Simulation summary

| Formula | Case | Theory | Length of the H-Si bond anchoring it to the surface prior to recoil [angstrom] | pre-kick Bader charge of the kicked H [e] |
|---|---|---|---|---|
| H-terminated Si(110) (one H per surface Si atom) | recoil ejection of H from the surface, kick 25° from the outward normal at a random open azimuth to the H atom, which has 1 H-Si bond to the surface and is outermost, 1.25 nm² cell at 0 K | DFT (r2SCAN) | 1.49 | -0.61 |